When BiSrRb [Pnma] is calculated with r2SCAN meta-GGA, the formation energy is -0.88 eV/atom.
We ran r2SCAN meta-GGA on ReCa3N3 [P63/m] and found that its formation energy is -0.93 eV/atom.
We ran r2SCAN meta-GGA on Be4Si11H21 [P-1] and found that its formation energy is 0.00 eV/atom.
When MgGa2SnN4 [I-42m] is calculated with r2SCAN meta-GGA, the formation energy is -0.53 eV/atom.
When Cu2Ni2FeGd [Cmmm] is calculated with r2SCAN meta-GGA, the formation energy is -0.15 eV/atom.
When USr3O6 (P21) is measured, the formation enthalpy is -3263.1 kJ/mol, or -3.382 eV/atom (298 K, from dissolution in 6.00 M HNO3, solution calorimetry). When USr3O6 [P21/c] is calculated with r2SCAN meta-GGA, the formation energy is -3.35 eV/atom.
When ZrNb2V2O6 [Cmcm] is calculated with r²SCAN+U, the formation energy is -2.53 eV/atom.
When CrKF3 [Pnma] is calculated with HSE06 hybrid DFT, the formation energy is -2.87 eV/atom.